Calculated properties

crystal; symmetry; system; method; remark; result
monoclinic ZrO2; P2_1/c; Y–Ta complex (YZr–TaZr), charge -1, spin 1/2, about C1 symmetry, nucleus: Zr with 7 O at 2.07 to 2.26 Å, 3.46 Å from the atom with the most spin; DFT-HSE06; -; "Voronoi spin population of the atom 0.013 electrons; Ns↑ − Ns↓ in the atom's PAW sphere 0.002 electrons; d-orbital spin population in the atom's PAW sphere 0.010 electrons"
intermediate of the gas-phase ligand exchange Rh(C2H4)2(acac) + GeH4 → RhH(C2H4)2 + GeH3OC(CH3)(CHC(CH3)(O)); -; "singlet, whose only reacting bonds are the old Rh-O and the new Rh-H; acac: acetylacetonate"; ωB97M-V//ωB97X-D3(BJ); not checked against measurements; H(298 K) − ΣH(free reactants, 298 K) -5.5 kJ/mol
hydroxylated α-Al2O3(0001), with 15.3 bridging OH per nm²; -; "band of the bend of OH bonded to two Al (the 3rd highest in wavenumber of 3 such; one mode per cell) at the reacting site before the step O-H* + HfBr4 → O-HfBr3* + HBr, 1.4 nm² cell"; r²SCAN+rVV10; "such values missed their lab check in r2SCAN+rVV10; less sure, as it couples to atoms that were held"; "ω_harm 763 1/cm; harmonic wavenumber with deuterium substituted for hydrogen 607 1/cm"
α-cristobalite SiO2(101) with 4.9 single silanols per nm²; -; band of the O-H stretch of weakly hydrogen-bonded OH bonded to Hf and Si (one mode per cell) at the reacting site after the step O-HfBr3* + H2S → O-HfBr2(SH)* + HBr (earlier: HfBr4 binds at O-H and loses Br as HBr), 1.6 nm² cell; r²SCAN+rVV10; "such values missed their lab check in r2SCAN+rVV10; the product may have lower forms; rough for a hydrogen-bonded group"; anharmonic wavenumber estimated from a Morse potential 3391 1/cm
Zn2SnO4 (P4122) with Ti on 12.5% of the Zn sites (3.1×10²¹ cm⁻³); -; periodic array of neutral dopants, site beside 6 O, at the undoped r2SCAN lattice, no spin-orbit coupling; HSE06 on r²SCAN geometries; "not checked against measurements; the valence band edge is ill-defined"; "calculated average energy of the spin-majority Ti d gap state, referenced to the valence-band maximum 2.41 eV; calculated lower edge of the majority-spin in-gap Ti d band relative to the VBM 2.25 eV; calculated upper band edge of the in-gap Ti d level (majority spin) above the VB edge 2.51 eV; filling of the majority-spin Ti d level in the gap 100 %; Ti weight of the majority-spin Ti d level in the band gap 86 %"
diamond(100)-2×1, clean, symmetric-dimer model; -; "surface C atom (bonded to 3 C, and to Cl of the adsorbate; 0.1 Å above the adsorbate-free surface's top heavy atom) beside reacted SiCl4 (split into Cl3Si (on C) and Cl (on C)), coverage = 0.99/nm2"; r²SCAN on r²SCAN+rVV10 geometries; other products may be lower; "ground-state partial charge on C from Bader analysis 0.14 e; Bader charge on C in the core-hole state, including the charge of the hole -0.73 e"
gaseous OsO2F2; -; name: difluorodioxoosmium; binary-encounter-Bethe (BEB) theory on G0W0 levels//ωB97X-D3(BJ); not checked against measurements; "total electron-impact ionization cross section Q_ion(12 eV) 0.0877 Å²; total electron-impact ionization cross section Q_ion(15 eV) 0.375 Å²; total electron-impact ionization cross section Q_ion(20 eV) 1.97 Å²; total electron-impact ionization cross section Q_ion(30 eV) 4.97 Å²; total electron-impact ionization cross section Q_ion(50 eV) 8.05 Å²; total electron-impact ionization cross section Q_ion(70 eV) 9.25 Å²"
gas-phase abstraction Ta((CH3)3CN)(N(CH3)2)3 + CH3 → Ta(CH3C(CH2)(CH3)N)(N(CH3)2)3 + CH4; -; -; transition-state theory with Eckart tunneling on ωB97M-V//ωB97X-D3(BJ); not checked against measurements; "log10(k∞/cm³ molecule⁻¹ s⁻¹) at 100 °C -19.5; log10(k∞/cm³ molecule⁻¹ s⁻¹) at 200 °C -18.3; log10(k∞/cm³ molecule⁻¹ s⁻¹) at 300 °C -17.4; log10(k∞/cm³ molecule⁻¹ s⁻¹) at 400 °C -16.7"
XeF2 on hydroxylated monoclinic HfO2(001) with 7.6 bridging OH per nm²; -; coverage 0.95 per nm², reacted: split into Xe (unbound) and 2 × F (on Hf), 2 Xe-F bonds opened; ωB97M-V//r²SCAN+rVV10; "not checked against measurements; other products may be lower"; ΔE_ads, reactive, from the gas phase (exothermic < 0) -2.10 eV
Cu(cyclo[CCHCHCHCH])(P(CH3)3) adsorbed on Al/Cu-terminated η2-CuAl(001) (axes b < c < a); -; -; r²SCAN+rVV10//rev-vdW-DF2; the same calculation in rev-vdW-DF2 missed its lab check; ΔEf [Cu(s), CH4(g), PH3(g), H2(g) reference] 6.34 eV
wurtzite GaN; -; Be–As complex (BeGa–AsN), charge +1, Cs symmetry, local vibrational mode: the 3rd highest of 7, mostly of atoms other than the defect's Be, in a phonon gap; DFT-r2SCAN; "its lab check passed, but had no case like this; the structure may be metastable in r2SCAN; the structure changed as it relaxed"; harmonic vibrational wavenumber 521 1/cm
H-covered AlN(0001)-2×2 with N adatoms; -; neutral As atom on N's site, cell area 1.00 nm²; r²SCAN+rVV10; "includes a rearrangement of the surface; charges from the smooth valence density"; "Bader charge of the As atom (in an adatom's place) -1.17 e; Bader charge of the As atom (in the second atomic layer) -2.11 e; Bader charge of the As atom (in the fourth atomic layer) -2.20 e"
diamond-cubic Ge; Fd-3m; substitutional Li atom (LiGe); DD-RSH-CAM; -; "minimum Li–Ge interatomic distance in charge state -1 2.31 Å; magnitude of the Li displacement from its lattice site for defect charge -1 0.34 Å; minimum Li–Ge interatomic distance in charge state -2 2.31 Å; magnitude of the Li displacement from its lattice site for defect charge -2 0.36 Å; minimum Li–Ge interatomic distance in charge state -3 2.25 Å; magnitude of the Li displacement from its lattice site for defect charge -3 0.33 Å"
amorphous In-Zn-O with In:Zn = 1:3; -; "O atom (bonded to 1 In and 2 Zn; to 1 In and 3 Zn without the defect; 3.80 Å from the defect) at interstitial H (charge +1; as a hydroxyl; nearest metals Zn at 2.3 Å, Zn at 2.4 Å, Zn at 2.5 Å, Zn at 2.8 Å and In at 3.3 Å)"; DFT-r2SCAN; "such values missed their lab check; a learned potential made the glass; includes a lasting rearrangement of the glass; the sign means little, as η is near 1"; "¹⁷O quadrupolar coupling constant C_Q -3.65 MHz; quadrupolar asymmetry 0.98"
freestanding (001)-oriented rutile SnO2 (P42/mnm) film 10 cation layers thick; -; HF uptake: 1 per 23 Å² per face; r²SCAN+rVV10; "not checked against measurements; sensitive to the arrangement of H"; "mean bond length of F bound to 1 cation (at the face with the higher vacuum level) 1.91 Å; mean Bader charge of F bound to 1 cation (at the face with the higher vacuum level) -0.69 e; average bond length of 2-fold coordinated O at the surface with the higher vacuum level 1.97 Å; mean Bader charge qB of oxygen with 2 cation neighbours at the face where the vacuum level is higher -1.24 e; average bond length of 2-fold cation-coordinated OH at the termination with the higher vacuum level 2.10 Å; ⟨q_Bader⟩ for OH coordinated by 2 cations on the higher-E_vac surface -0.63 e"
c-BN; -; substitutional Ti on the B site (TiB), total magnetic moment 0 μB for q = +1 and 1 μB for q = 0; HISS; such values missed their lab check; "E(q = +1, Req of q = 0) − E(q = +1, Req of q = +1) 0.57 eV; dimensionless Huang–Rhys coupling constant S for the defect relaxing in charge state +1 from its charge 0 geometry 4.6; effective phonon energy ħΩ in charge state +1, along the +1/0 configuration coordinate 112 meV; E(q = 0, Req of q = +1) − E(q = 0, Req of q = 0) 0.59 eV; dimensionless Huang–Rhys coupling constant S for the defect relaxing in charge state 0 from its charge +1 geometry 4.8; effective phonon energy ħΩ in charge state 0, along the +1/0 configuration coordinate 114 meV"
slab model of the orthorhombic Pca21 HfO2 (001) surface (free-standing, 6 cation layers); -; polar axis [001], 1×2 slab with 2 OH⁻ added to the positively poled face and 2 H⁺ to the negatively poled face, 2 Hf replaced by Lu and 1 O removed per 52 Å² cell, Lu in the outermost cation layer of the negatively poled face; r²SCAN on r²SCAN+rVV10 geometries; not checked against measurements; energy of solution of Lu from cubic bixbyite Lu2O3, releasing monoclinic HfO2 -0.273 eV per Lu
transfer of one chlorine atom from SiH3Cl* to the surface, leaving SiH3*, on NiSi(111) (Ni/Si-terminated, 2.6 preadsorbed PF3/nm²); -; supercell area of 1.16 nm²; r²SCAN+rVV10//rev-vdW-DF2; "not checked against measurements; an adsorbed state may be short-lived"; ΔE of reaction with adsorbates at infinite separation -1.64 eV
Pca2₁ HfO2 with Mg on 3.12% and Nb on 6.25% of the cation sites; -; zero stress, single Hf29Nb2MgO64 SQS, single domain, axis 1 ∥ long axis, axis 3 ∥ P (fluorite reference); DFT-r2SCAN; not checked against measurements; "elastic stiffness constant C44 93 GPa; elastic stiffness constant C55 88 GPa; elastic stiffness constant C66 130 GPa"
cubic TiC; Fm-3m; vacancy-mediated migration of Be, on the C sublattice, in a pair with one C vacancy; DFT-r2SCAN; -; "QTAIM (Bader) net atomic charge of Be at the saddle point 0.21 e; magnetic moment of Be at the transition state 0 μB; relaxation volume at the saddle point 11.9 Å3; closest Be-C contact in the saddle-point configuration 1.70 Å"
hexagonal CdSe; P6_3mc; silver on a cadmium site at an I2-type (0001) stacking fault, q = -1; HSE06 on r²SCAN geometries (VASP); "not checked against measurements; uncertain by about 0.01 eV from the potential step across the fault"; "dopant segregation energy at the site closest to the fault plane, taken from the side of the polar fault with the lower dopant energy, negative values meaning segregation is favored 0.013 eV; minimum segregation energy over sites near the planar fault, for the side of the polar fault on which the defect has the lower energy, negative if bound to the fault -0.003 eV"
ordered Hf0.5Zr0.5O2; Pc; substitutional Ag on the Hf site (AgHf), polar orthorhombic phase, Hf and Zr in alternate (001) planes, charge -2, spin 1/2, about C1 symmetry, nucleus: O with 1 Hf at 2.12 Å, 2 Zr at 2.14 to 2.21 Å and 1 Ag at 2.28 Å, 2.28 Å from the atom with the most spin; DD-PBE0 on HSE06 geometries; -; "¹⁷O isotropic hyperfine coupling constant -37.6 MHz; anisotropic ¹⁷O hyperfine coupling constant b (A∥ = a + 2b) -16.1 MHz; ¹⁷O quadrupole coupling constant -0.90 MHz; Voronoi spin population of the atom 0.094 electrons"
zinc-blende SiC; -; substitutional Fe on the Si site (FeSi), 3C polytype, charge +2, spin 1, about Td symmetry, nucleus: C with 4 Si at 1.88 to 1.90 Å, 4.74 Å from the atom with the most spin, mean of 12 alike; r²SCAN on HSE06 geometries; may be spin-contaminated; Voronoi spin population of the atom -0.010 electrons
bare β-Si3N4(0001); -; "band of the N-C stretch of CH2 bonded to C and N (mixed with the N-C stretch of CH3 bonded to N; the highest in wavenumber of 4 such; one mode per cell) at the reacting site after the step Hf(NEtMe)4 → Hf(NEtMe)3* + NEtMe*, 1.5 nm² cell"; DFT-PBEsol; "such values missed their lab check in r2SCAN+rVV10; the product may have lower forms"; ω_harm 1193 1/cm
2H-AlN; -; substitutional Ni on the Al site (NiAl), defect charge -1, spin moment 2 μB, concentration 1·10²⁰ cm⁻³, neglecting scattering by free electrons and holes; PBEsol (partly with r²SCAN force constants) + T-matrix and Boltzmann transport; "the same calculation in r2SCAN missed its lab check on dopants that give free carriers; the defect's scattering is probably a little low; leaves out scattering by the defect's spin or reorientation; from a small supercell, whose images affect the defect strongly; sensitive to a small gap between the defect's levels"; "average rate of phonon scattering by defects at 2 THz from bond-stiffness changes alone 1.6 ns⁻¹; average rate of phonon scattering by defects at 3 THz from bond-stiffness changes alone 12 ns⁻¹; average rate of phonon scattering by defects at 4 THz from bond-stiffness changes alone 67 ns⁻¹; average rate of phonon scattering by defects at 6 THz from bond-stiffness changes alone 120 ns⁻¹; average rate of phonon scattering by defects at 8 THz from bond-stiffness changes alone 94 ns⁻¹; average rate of phonon scattering by defects at 12 THz from bond-stiffness changes alone 78 ns⁻¹"
HfC; Fm-3m; Ti migration by the vacancy mechanism, on Hf's site, paired with a vacancy of Hf; optB86b-vdW on r²SCAN geometries; not checked against measurements; impurity–vacancy binding energy (positive if attractive) 0.59 eV
a-InGaZnO (In:Ga:Zn = 2:3:1); -; "Ga atom (neighbours O at 1.81, 1.86, 1.86 and 1.90 Å; nearest metal Ga at 2.94 Å), quenched structure 8, no defects"; HSE06 ΔSCF on r²SCAN geometries; "not checked against measurements; a learned potential made the glass"; core-electron binding energy shift ΔCEBE of Ga 2p from the Ga mean in the defect-free film 0.35 eV
the reaction Si2H6* → 2 SiH3* on Si-terminated Mo3Si(110) precovered with 3.0 CO per nm²; -; 1.35 nm² cell; optB88-vdW//rev-vdW-DF2; "the same calculation in rev-vdW-DF2 missed its lab check on clean surfaces' barriers; an adsorbate has partly split"; forward barrier Ea,fwd, referenced to the adsorbed reactant 0.13 eV
hexagonal WC; P-6m2; vacancy-mediated migration of Sn, on the W sublattice, in a pair with one W vacancy; PBEsol on r²SCAN geometries; not checked against measurements; impurity–vacancy binding energy (positive if attractive) 0.86 eV
reaction of Si(SiH3)2F-SiH3 (a silicon cluster model) with H3O⁺ in water that hydrolyzes the Si–Si bond; -; with 3 extra explicit water molecules and 1 M etchant, via an associative route; r²SCAN-D4/SMD//B3LYP-D4; "this method missed its lab check; probably too high, as the hydronium must stay beside the bond"; "G(reactant complex) − G(separated reactants) at 25 °C 35.2 kJ/mol; G(TS2) − G(separated reactants) for Si–Si breaking with 2 H transfers at 25 °C 161.7 kJ/mol; free energy of the product complex with respect to the isolated reactants at 25 °C -39.7 kJ/mol"
Bi-doped 4H-SiC (P6₃mc, 1.56% of C sites substituted, 7.6×10²⁰ cm⁻³); -; charge-neutral periodic doping, hexagonal site bonded to 4 silicon atoms, cell fixed to the undoped r2SCAN lattice, dopant site symmetry 3m, no spin-orbit interaction; HSE06 on r²SCAN geometries; "not checked against measurements; another form is close in energy, and other methods may prefer it"; "Fermi level position above the conduction band edge of the undoped host in the rigid-band approximation (RBA) at the same electron count 0.288 eV; DOS at the Fermi level in the rigid-band approximation (undoped host, same electron density) 5.6e+21 per eV per cm³"
the reaction Sc(MeCp)3(g) + SiH2Cl2(g) → ScSi(s) + 3 cyclo[C(CH2)CHCHCHCH](g) + 3/2 H2(g) + 2 HCl(g); -; -; rev-vdW-DF2; this method missed its lab check, putting depositions too far uphill; "ΔE_elec of reaction 6.98 eV; Gibbs free energy of reaction at 200 °C and 1 bar partial pressure of each gas 3.45 eV; Gibbs free energy of reaction at 300 °C and 1 bar partial pressure of each gas 2.83 eV; Gibbs free energy of reaction at 400 °C and 1 bar partial pressure of each gas 2.21 eV"